{"formula": "hexagonal La2O3", "case": "vacancy on the oxygen sublattice, charge -2, spin 1, on the O site with 4 La at a mean 2.39 Å, about C3v symmetry, nucleus: O with 4 La at 2.35 to 2.48 Å, 7.78 Å from the atom with the most spin", "xc": "r2SCAN on HSE06 geometries", "remark": "in a test radical the isotropic part was over 25% off the all-electron value", "¹⁷O Fermi contact term [MHz]": 2.42, "¹⁷O anisotropic hfi parameter (A∥ − a)/2 [MHz]": 0.17}
{"formula": "corundum (Al2O3)", "case": "native aluminum interstitial, charge -2, spin 1/2, about C3 symmetry, nucleus: O with 4 Al at 1.85 to 1.94 Å, 1.89 Å from the atom with the most spin, mean of 3 alike", "xc": "HSE06", "remark": "the state is in doubt", "¹⁷O Fermi contact term [MHz]": -47.5, "¹⁷O anisotropic hfi parameter (A∥ − a)/2 [MHz]": -7.19, "CQ(¹⁷O) [MHz]": -2.35, "EFG asymmetry parameter η": 0.32, "net spin within the atom's Voronoi cell [electrons]": 0.053, "s-orbital spin population in the atom's PAW sphere [electrons]": 0.005}
{"formula": "alpha-quartz SiO2", "case": "interstitial fluorine atom, charge 0, spin 1/2, about C1 symmetry, nucleus: O with 2 Si at 1.68 to 2.04 Å, with the most spin", "xc": "DD-PBE0 on HSE06 geometries", "¹⁷O Fermi contact term [MHz]": -65.1, "¹⁷O anisotropic hfi parameter (A∥ − a)/2 [MHz]": -134, "CQ(¹⁷O) [MHz]": -13.9, "net spin within the atom's Voronoi cell [electrons]": 0.873}
{"formula": "monoclinic ZrO2", "case": "aluminum substituting for zirconium, charge +1, spin 1, about C1 symmetry, nucleus: O with 1 Al at 1.98 Å and 3 Zr at 2.20 to 2.64 Å, 3.05 Å from the atom with the most spin", "xc": "HSE06", "remark": "a lower, rearranged state exists", "¹⁷O Fermi contact term [MHz]": -7.56, "¹⁷O anisotropic hfi parameter (A∥ − a)/2 [MHz]": -7.00, "CQ(¹⁷O) [MHz]": -1.82, "EFG asymmetry parameter η": 0.88, "net spin within the atom's Voronoi cell [electrons]": 0.084, "s-orbital spin population in the atom's PAW sphere [electrons]": 0.003}
{"formula": "rutile GeO2", "sg": "P42/mnm", "case": "vacancy on the germanium sublattice complexed with an interstitial hydrogen atom, charge -2, spin 1/2, about Cs symmetry, nucleus: O with 3 Ge at 1.87 to 1.91 Å, 2.66 Å from the atom with the most spin, mean of 2 alike", "xc": "r2SCAN on HSE06 geometries", "remark": "in a test radical the isotropic part was over 25% off the all-electron value", "¹⁷O Fermi contact term [MHz]": -3.88, "¹⁷O anisotropic hfi parameter (A∥ − a)/2 [MHz]": -4.72}
{"formula": "wurtzite ZnO", "case": "fluorine substituting for oxygen complexed with nitrogen substituting for oxygen, charge +1, spin 1/2, about Cs symmetry, nucleus: O with 4 Zn at 1.92 to 1.99 Å, 3.24 Å from the atom with the most spin, mean of 2 alike", "xc": "HSE06", "¹⁷O Fermi contact term [MHz]": -1.31, "¹⁷O anisotropic hfi parameter (A∥ − a)/2 [MHz]": -2.29, "CQ(¹⁷O) [MHz]": -0.58, "EFG asymmetry parameter η": 0.57, "net spin within the atom's Voronoi cell [electrons]": 0.010, "local p-channel spin population (PAW-sphere projection) [electrons]": 0.010}
{"formula": "monoclinic HfO2", "sg": "P21/c", "case": "interstitial titanium atom, charge -1, spin 1/2, about C1 symmetry, nucleus: O with 4 Hf at 2.10 to 2.25 Å, 3.24 Å from the atom with the most spin", "xc": "r2SCAN on HSE06 geometries", "remark": "in a test radical the isotropic part was over 25% off the all-electron value", "¹⁷O Fermi contact term [MHz]": -19.5, "¹⁷O anisotropic hfi parameter (A∥ − a)/2 [MHz]": -3.89}
{"formula": "monoclinic Ga1 In1 O4 Zn1", "sg": "P2/m", "case": "gold substituting for gallium, Ga and Zn ordered in rows, charge +1, spin 1/2, about Cs symmetry, nucleus: O with 1 Au at 1.98 Å and 3 In at 2.22 to 2.39 Å, 3.1 Å from the atom with the most spin", "xc": "DD-PBE0 on HSE06 geometries", "¹⁷O Fermi contact term [MHz]": -2.40, "¹⁷O anisotropic hfi parameter (A∥ − a)/2 [MHz]": -4.11, "CQ(¹⁷O) [MHz]": -8.06, "net spin within the atom's Voronoi cell [electrons]": 0.011}
{"formula": "HfZrO4", "sg": "Pc", "case": "vacancy of O next to a vacancy of Zr, polar orthorhombic phase, Hf and Zr in alternate (001) planes, charge -3, spin 1/2, on the O site with 1 Hf and 2 Zr at a mean 2.11 Å, about C1 symmetry, nucleus: O with 2 Zr at 2.09 to 2.27 Å and 2 Hf at 2.12 to 2.25 Å, 2.09 Å from the atom with the most spin", "xc": "DD-PBE0 on HSE06 geometries", "¹⁷O Fermi contact term [MHz]": -15.1, "¹⁷O anisotropic hfi parameter (A∥ − a)/2 [MHz]": -2.08, "CQ(¹⁷O) [MHz]": -1.28, "net spin within the atom's Voronoi cell [electrons]": 0.015}
{"formula": "sinoite (Si2N2O)", "case": "oxygen-on-nitrogen antisite, charge 0, spin 1/2, about C1 symmetry, nucleus: O with 2 Si at 1.62 to 1.63 Å, 4.4 Å from the atom with the most spin", "xc": "r2SCAN on HSE06 geometries", "remark": "this charge is never the stable one; in a test radical the isotropic part was over 25% off the all-electron value", "¹⁷O Fermi contact term [MHz]": -5.62, "¹⁷O anisotropic hfi parameter (A∥ − a)/2 [MHz]": -0.84}
{"formula": "beta-Ga2O3", "sg": "C2/m", "case": "As on O's site, charge +2, spin 1/2, on the O site with 3 Ga at a mean 1.91 Å, about C1 symmetry, nucleus: O with 3 Ga at 1.84 to 1.98 Å, 2.96 Å from the atom with the most spin", "xc": "DD-PBE0 on HSE06 geometries", "remark": "this charge is never the stable one", "¹⁷O Fermi contact term [MHz]": -39.7, "¹⁷O anisotropic hfi parameter (A∥ − a)/2 [MHz]": -9.96, "CQ(¹⁷O) [MHz]": 5.57, "net spin within the atom's Voronoi cell [electrons]": 0.066}
{"formula": "beta-Si3N4", "sg": "P63/m", "case": "magnesium substituting for silicon complexed with oxygen substituting for nitrogen, charge 0, spin 1/2, on the N site with 3 Si at a mean 1.74 Å, about C1 symmetry, nucleus: O with 2 Si at 1.68 to 1.70 Å and 1 Mg at 1.96 Å, part of the defect, 3.2 Å from the atom with the most spin", "xc": "r2SCAN on HSE06 geometries", "remark": "in a test radical the isotropic part was over 25% off the all-electron value", "¹⁷O Fermi contact term [MHz]": 1.48, "¹⁷O anisotropic hfi parameter (A∥ − a)/2 [MHz]": -0.22}
{"formula": "rock-salt MgO", "case": "vacancy on the magnesium sublattice, charge +2, spin 2, about D4h symmetry, nucleus: O with 6 Mg at 2.06 to 2.14 Å, 2.95 Å from the atom with the most spin, mean of 8 alike", "xc": "r2SCAN on HSE06 geometries", "remark": "HSE06, which gave the structure, may spread the hole too far; in a test radical the isotropic part was over 25% off the all-electron value", "¹⁷O Fermi contact term [MHz]": -0.92, "¹⁷O anisotropic hfi parameter (A∥ − a)/2 [MHz]": -1.57}
{"formula": "bixbyite Y2O3", "case": "nitrogen substituting for oxygen, charge +2, spin 1/2, about C1 symmetry, nucleus: O with 4 Y at 2.19 to 2.35 Å, 4.61 Å from the atom with the most spin", "xc": "DD-PBE0 on HSE06 geometries", "¹⁷O Fermi contact term [MHz]": -2.22, "¹⁷O anisotropic hfi parameter (A∥ − a)/2 [MHz]": -1.12, "CQ(¹⁷O) [MHz]": -0.85, "net spin within the atom's Voronoi cell [electrons]": 0.006}
{"formula": "rutile SnO2", "sg": "P42/mnm", "case": "silicon substituting for tin, charge +1, spin 1/2, about C2v symmetry, nucleus: O with 1 Si at 1.82 Å and 2 Sn at 2.12 to 2.14 Å, 2.64 Å from the atom with the most spin, mean of 4 alike", "xc": "DD-PBE0 on HSE06 geometries", "¹⁷O Fermi contact term [MHz]": -2.70, "¹⁷O anisotropic hfi parameter (A∥ − a)/2 [MHz]": -4.90, "CQ(¹⁷O) [MHz]": 6.15, "net spin within the atom's Voronoi cell [electrons]": 0.025}